## CoNiCu8 (P2/m)
DFT-r2SCAN results
lowest optical phonon at the zone centre (negative if imaginary): 69.24 cm⁻¹

## monoclinic Rb2SnF2Cl4 (C2/m, No. 12), on the lattice of Rb2GeF2Cl4
PET-MAD-S 1.6 (machine-learned potential) results
lowest optical phonon at the zone centre (negative if imaginary): -42.30 cm⁻¹

## D0a NbNi3, +1.6% biaxial strain in the (010) plane, other dimensions held
DFT-PBEsol results
lowest optical phonon at the zone centre (negative if imaginary): 133.6 cm⁻¹

## tetragonal CdZnPb2Bi4 (I-4, No. 82)
PET-OMAD-S (machine-learned potential) results
lowest optical phonon at the zone centre (negative if imaginary): 18.27 cm⁻¹

## monoclinic Cu2SiS3 (Cc, No. 9), +3% biaxial strain in the (001) plane
DFT-PBEsol results
lowest optical phonon at the zone centre (negative if imaginary): 64.23 cm⁻¹

## rhombohedral silver nitrate (R-3c, No. 167)
DFT-r2SCAN results
lowest optical phonon at the zone centre (negative if imaginary): -44.07 cm⁻¹

## cubic NaAgS (F-43m, No. 216)
DFT-PBEsol results
lowest optical phonon at the zone centre (negative if imaginary): 102.4 cm⁻¹

## hexagonal vanadium monoselenide (P6_3/mmc, No. 194), -2.4% biaxial strain in the (0001) plane
DFT-PBEsol results
remark: not the ground state
lowest optical phonon at the zone centre (negative if imaginary): 176.6 cm⁻¹

## ScTa3Zr2 (P-62m)
SevenNet-l3i5 (machine-learned potential) results
lowest optical phonon at the zone centre (negative if imaginary): 60.18 cm⁻¹

## trigonal VWSi2C4 (P3m1, No. 156)
DFT-r2SCAN results
lowest optical phonon at the zone centre (negative if imaginary): 95.93 cm⁻¹

## tetragonal Rb2CdF2Cl2 (I4/mmm, No. 139), at 6 GPa
DFT-HSE06 results
lowest optical phonon at the zone centre (negative if imaginary): 59.20 cm⁻¹

## Ba2CaAl2As4 (C2/m)
DFT-PBEsol results
lowest optical phonon at the zone centre (negative if imaginary): 54.79 cm⁻¹
mean lattice thermal conductivity at 300 K: 2.352 W/(m K)
mean lattice thermal conductivity at 300 K with a single isotope of each element: 2.360 W/(m K)

## Mn2Sn (P4/nmm)
DFT-PBEsol results
remark: doubtful
lowest optical phonon at the zone centre (negative if imaginary): 96.87 cm⁻¹

## monoclinic BePbSn2Te4 (P2/m, No. 10)
DFT-r2SCAN results
lowest optical phonon at the zone centre (negative if imaginary): -262.2 cm⁻¹

## orthorhombic V2Al (Cmcm, No. 63), +3% biaxial strain in the (010) plane
PET-MAD-S 1.6 (machine-learned potential) results
lowest optical phonon at the zone centre (negative if imaginary): 139.5 cm⁻¹

## monoclinic silver tetrachloroaurate (C2/c, No. 15), +1% biaxial strain in the (001) plane
PET-OMAD-S+D3(BJ) (machine-learned potential) results
lowest optical phonon at the zone centre (negative if imaginary): 29.97 cm⁻¹